Computed values

When electrons as charge carriers in Mg₂Ir₅B₂As (P4/mbm) is calculated with r2SCAN+SOC (remark: The undoped crystal's own electrons and holes change the coefficient by 10 μV/K or more up to 10²¹ per cm³ at 300 K, up to 10²¹ at 600 K and up to 10²¹ at 900 K, and the second set's often at heavier doping and lower temperature too. Those values hang on the overlap, and on giving electrons and holes the same relaxation time. r2SCAN can close a real gap), the thermopower S with 1e+18 carriers/cm³ at 900 K is -5 μV K⁻¹ and the thermopower S with 1e+19 carriers/cm³ at 900 K is -5 μV K⁻¹. When p-type carriers in Ba₄InSbO₈ (Cmmm) is calculated with HSE06+SOC, the thermopower S with 1e+18 carriers/cm³ at 900 K is 808 μV K⁻¹, the thermopower S with 1e+19 carriers/cm³ at 900 K is 610 μV K⁻¹, the thermopower S with 1e+20 carriers/cm³ at 900 K is 413 μV K⁻¹ and the thermopower S with 1e+21 carriers/cm³ at 900 K is 224 μV K⁻¹. When p-type carriers in post-perovskite calcium metastannate is calculated with HSE06+SOC, the thermopower S with 1e+18 carriers/cm³ at 900 K is 894 μV K⁻¹, the thermopower S with 1e+19 carriers/cm³ at 900 K is 695 μV K⁻¹, the thermopower S with 1e+20 carriers/cm³ at 900 K is 497 μV K⁻¹ and the thermopower S with 1e+21 carriers/cm³ at 900 K is 300 μV K⁻¹. When holes in BaCu2SnS4 (P3121) is calculated with r2SCAN+SOC (remark: The undoped crystal's own electrons and holes change the coefficient by 10 μV/K or more up to 10¹⁹ per cm³ at 900 K, and the second set's often at heavier doping and lower temperature too. Those values, of which some even have their sign reversed, hang on the gap, and on giving electrons and holes the same relaxation time. r2SCAN usually makes a gap too narrow. HSE06 gives these bands a gap of 1.60 eV), the thermopower S with 1e+18 carriers/cm³ at 900 K is -75 μV K⁻¹. When electrons as charge carriers in AlPSe₄ (P4̄2c) is calculated with HSE06+SOC, the thermopower S with 1e+18 carriers/cm³ at 900 K is -615 μV K⁻¹, the thermopower S with 1e+19 carriers/cm³ at 900 K is -417 μV K⁻¹, the thermopower S with 1e+20 carriers/cm³ at 900 K is -226 μV K⁻¹ and the thermopower S with 1e+21 carriers/cm³ at 900 K is -73 μV K⁻¹. When electrons in CdS (P63mc) is calculated with HSE06+SOC, the thermopower S with 1e+20 carriers/cm³ at 900 K is -80 μV K⁻¹. When electrons as charge carriers in Cu₂Te₂Se₅ (C2/m) is calculated with r2SCAN+SOC (remark: The undoped crystal's own electrons and holes change the coefficient by 10 μV/K or more up to 10²⁰ per cm³ at 300 K, up to 10²¹ at 600 K and up to 10²¹ at 900 K, and the second set's often at heavier doping and lower temperature too. Those values, of which some even have their sign reversed, hang on the overlap, and on giving electrons and holes the same relaxation time. r2SCAN can close a real gap), the thermopower S with 1e+20 carriers/cm³ at 900 K is 4 μV K⁻¹. We ran HSE06+SOC on electrons as charge carriers in YNb₃S₆ (P6₃/mcm) and found that its thermopower S with 1e+21 carriers/cm³ at 900 K is -90 μV K⁻¹. We ran HSE06+SOC on electrons as charge carriers in NiGeS₃ (C2/m) and found that its thermopower S with 1e+18 carriers/cm³ at 900 K is -738 μV K⁻¹, its thermopower S with 1e+19 carriers/cm³ at 900 K is -540 μV K⁻¹, its thermopower S with 1e+20 carriers/cm³ at 900 K is -346 μV K⁻¹ and its thermopower S with 1e+21 carriers/cm³ at 900 K is -176 μV K⁻¹. When p-type carriers in LaHBr₂ (P6₃/mmc) is calculated with HSE06+SOC, the thermopower S with 1e+18 carriers/cm³ at 900 K is 754 μV K⁻¹, the thermopower S with 1e+19 carriers/cm³ at 900 K is 556 μV K⁻¹, the thermopower S with 1e+20 carriers/cm³ at 900 K is 358 μV K⁻¹ and the thermopower S with 1e+21 carriers/cm³ at 900 K is 168 μV K⁻¹. When p-type carriers in BaCa(O₂)₂ (P1̄) is calculated with HSE06+SOC, the thermopower S with 1e+18 carriers/cm³ at 900 K is 878 μV K⁻¹, the thermopower S with 1e+19 carriers/cm³ at 900 K is 680 μV K⁻¹, the thermopower S with 1e+20 carriers/cm³ at 900 K is 482 μV K⁻¹ and the thermopower S with 1e+21 carriers/cm³ at 900 K is 286 μV K⁻¹. We ran HSE06+SOC on p-type carriers in Zn₄B₆O₁₂Se (I4̄3m) and found that its thermopower S with 1e+18 carriers/cm³ at 900 K is 851 μV K⁻¹, its thermopower S with 1e+19 carriers/cm³ at 900 K is 653 μV K⁻¹, its thermopower S with 1e+20 carriers/cm³ at 900 K is 455 μV K⁻¹ and its thermopower S with 1e+21 carriers/cm³ at 900 K is 256 μV K⁻¹. We ran HSE06+SOC on p-type carriers in Sb₂Te₂Se (R3m) and found that its thermopower S with 1e+18 carriers/cm³ at 900 K is 38 μV K⁻¹. We ran HSE06+SOC on electrons in C4H2KN3O (P21/c) (remark: The electrons are so heavy that they may hop rather than move in bands, which the calculation assumes) and found that its thermopower S with 1e+18 carriers/cm³ at 900 K is -778 μV K⁻¹, its thermopower S with 1e+19 carriers/cm³ at 900 K is -579 μV K⁻¹, its thermopower S with 1e+20 carriers/cm³ at 900 K is -380 μV K⁻¹ and its thermopower S with 1e+21 carriers/cm³ at 900 K is -176 μV K⁻¹. When holes in Hg2GeSiAs4 (I-4) is calculated with HSE06+SOC, the thermopower S with 1e+18 carriers/cm³ at 900 K is -58 μV K⁻¹, the thermopower S with 1e+19 carriers/cm³ at 900 K is 184 μV K⁻¹, the thermopower S with 1e+20 carriers/cm³ at 900 K is 218 μV K⁻¹ and the thermopower S with 1e+21 carriers/cm³ at 900 K is 101 μV K⁻¹. We ran HSE06+SOC on p-type carriers in Sr₂CaAsN (Imma) and found that its thermopower S with 1e+18 carriers/cm³ at 900 K is 600 μV K⁻¹, its thermopower S with 1e+19 carriers/cm³ at 900 K is 409 μV K⁻¹, its thermopower S with 1e+20 carriers/cm³ at 900 K is 236 μV K⁻¹ and its thermopower S with 1e+21 carriers/cm³ at 900 K is 121 μV K⁻¹. We ran HSE06+SOC on p-type carriers in 51R-carborundum and found that its thermopower S with 1e+18 carriers/cm³ at 900 K is 737 μV K⁻¹, its thermopower S with 1e+19 carriers/cm³ at 900 K is 539 μV K⁻¹, its thermopower S with 1e+20 carriers/cm³ at 900 K is 342 μV K⁻¹ and its thermopower S with 1e+21 carriers/cm³ at 900 K is 156 μV K⁻¹. When p-type carriers in zinc monosulfide (ZnS) (P3m1) is calculated with r2SCAN+SOC, the thermopower S with 1e+21 carriers/cm³ at 900 K is 153 μV K⁻¹. When electrons as charge carriers in rucklidgeite (PbBi₂Te₄) is calculated with HSE06+SOC, the thermopower S with 1e+19 carriers/cm³ at 900 K is -3 μV K⁻¹. When electrons as charge carriers in LaPdAs (P6₃/mmc) is calculated with HSE06+SOC, the thermopower S with 1e+18 carriers/cm³ at 900 K is 5 μV K⁻¹ and the thermopower S with 1e+19 carriers/cm³ at 900 K is 4 μV K⁻¹. We ran HSE06+SOC on p-type carriers in hexagonal GST225 and found that its thermopower S with 1e+18 carriers/cm³ at 900 K is 97 μV K⁻¹ and its thermopower S with 1e+21 carriers/cm³ at 900 K is 95 μV K⁻¹. When p-type carriers in lithium hydrogen fluoride (LiHF₂) (R3̄m) is calculated with HSE06+SOC, the thermopower S with 1e+18 carriers/cm³ at 900 K is 949 μV K⁻¹, the thermopower S with 1e+19 carriers/cm³ at 900 K is 751 μV K⁻¹, the thermopower S with 1e+20 carriers/cm³ at 900 K is 552 μV K⁻¹ and the thermopower S with 1e+21 carriers/cm³ at 900 K is 354 μV K⁻¹. We ran r2SCAN+SOC on holes in Ge3TeSe2 (P21/m) (remark: The undoped crystal's own electrons and holes change the coefficient by 10 μV/K or more up to 10¹⁸ per cm³ at 300 K, up to 10¹⁹ at 600 K and up to 10²⁰ at 900 K, and the second set's often at heavier doping and lower temperature too. Those values, of which some even have their sign reversed, hang on the gap, and on giving electrons and holes the same relaxation time. r2SCAN usually makes a gap too narrow. HSE06 gives these bands a gap of 0.42 eV) and found that its thermopower S with 1e+19 carriers/cm³ at 900 K is -58 μV K⁻¹. When electrons as charge carriers in bismuth octaborate (Bi₂B₈O₁₅) (P1̄) is calculated with HSE06+SOC (remark: The electrons are so heavy that they may hop rather than move in bands, which the calculation assumes), the thermopower S with 1e+18 carriers/cm³ at 900 K is -772 μV K⁻¹, the thermopower S with 1e+19 carriers/cm³ at 900 K is -573 μV K⁻¹, the thermopower S with 1e+20 carriers/cm³ at 900 K is -375 μV K⁻¹ and the thermopower S with 1e+21 carriers/cm³ at 900 K is -175 μV K⁻¹. We ran r2SCAN+SOC on p-type carriers in CaRhIn₄ (Pmma) (remark: The undoped crystal's own electrons and holes change the coefficient by 10 μV/K or more up to 10²⁰ per cm³ at 300 K, up to 10²¹ at 600 K and up to 10²¹ at 900 K, and the second set's often at heavier doping and lower temperature too. Those values hang on the overlap, and on giving electrons and holes the same relaxation time. HSE06 gives these bands no gap) and found that its thermopower S with 1e+18 carriers/cm³ at 900 K is 6 μV K⁻¹, its thermopower S with 1e+19 carriers/cm³ at 900 K is 6 μV K⁻¹, its thermopower S with 1e+20 carriers/cm³ at 900 K is 5 μV K⁻¹ and its thermopower S with 1e+21 carriers/cm³ at 900 K is 5 μV K⁻¹. When electrons in CaMgTe2 (R-3m) is calculated with HSE06+SOC, the thermopower S with 1e+18 carriers/cm³ at 900 K is -642 μV K⁻¹, the thermopower S with 1e+19 carriers/cm³ at 900 K is -445 μV K⁻¹, the thermopower S with 1e+20 carriers/cm³ at 900 K is -259 μV K⁻¹ and the thermopower S with 1e+21 carriers/cm³ at 900 K is -120 μV K⁻¹. We ran HSE06+SOC on electrons as charge carriers in Sb₂TeSe₂ (R3̄m) and found that its thermopower S with 1e+18 carriers/cm³ at 900 K is -134 μV K⁻¹. We ran r2SCAN+SOC on electrons in TaS3 (P21/m) (remark: The undoped crystal's own electrons and holes change the coefficient by 10 μV/K or more up to 10¹⁹ per cm³ at 300 K, up to 10²⁰ at 600 K and up to 10²⁰ at 900 K, and the second set's often at heavier doping and lower temperature too. Those values hang on the gap, and on giving electrons and holes the same relaxation time. r2SCAN usually makes a gap too narrow. HSE06 gives these bands a gap of 0.49 eV) and found that its thermopower S with 1e+18 carriers/cm³ at 900 K is -15 μV K⁻¹ and its thermopower S with 1e+19 carriers/cm³ at 900 K is -24 μV K⁻¹. When electrons as charge carriers in Y₂TeO₆ (P2₁2₁2₁) is calculated with r2SCAN+SOC, the thermopower S with 1e+21 carriers/cm³ at 900 K is -46 μV K⁻¹. We ran r2SCAN+SOC on electrons as charge carriers in ZrGeTe (P4/nmm) (remark: The undoped crystal's own electrons and holes change the coefficient by 10 μV/K or more up to 10²¹ per cm³ at 300 K, up to 10²¹ at 600 K and up to 10²¹ at 900 K, and the second set's often at heavier doping and lower temperature too. Those values, of which some even have their sign reversed, hang on the overlap, and on giving electrons and holes the same relaxation time. r2SCAN can close a real gap. HSE06 gives these bands no gap) and found that its thermopower S with 1e+18 carriers/cm³ at 900 K is 1 μV K⁻¹, its thermopower S with 1e+19 carriers/cm³ at 900 K is 1 μV K⁻¹, its thermopower S with 1e+20 carriers/cm³ at 900 K is 1 μV K⁻¹ and its thermopower S with 1e+21 carriers/cm³ at 900 K is 3 μV K⁻¹. When p-type carriers in LaPdScSe₃ (P2₁/m) is calculated with r2SCAN+SOC (remark: The undoped crystal's own electrons and holes change the coefficient by 10 μV/K or more up to 10²⁰ per cm³ at 300 K, up to 10²⁰ at 600 K and up to 10²⁰ at 900 K, and the second set's often at heavier doping and lower temperature too. Those values, of which some even have their sign reversed, hang on the overlap, and on giving electrons and holes the same relaxation time. r2SCAN can close a real gap. HSE06 gives these bands a gap of 0.21 eV), the thermopower S with 1e+20 carriers/cm³ at 900 K is -3 μV K⁻¹. We ran r2SCAN+SOC on electrons as charge carriers in LaAuSb (P6₃/mmc) (remark: The undoped crystal's own electrons and holes change the coefficient by 10 μV/K or more up to 10²⁰ per cm³ at 300 K, up to 10²⁰ at 600 K and up to 10²⁰ at 900 K, and the second set's often at heavier doping and lower temperature too. Those values, of which some even have their sign reversed, hang on the overlap, and on giving electrons and holes the same relaxation time. r2SCAN can close a real gap) and found that its thermopower S with 1e+18 carriers/cm³ at 900 K is -3 μV K⁻¹, its thermopower S with 1e+19 carriers/cm³ at 900 K is -5 μV K⁻¹ and its thermopower S with 1e+20 carriers/cm³ at 900 K is -35 μV K⁻¹.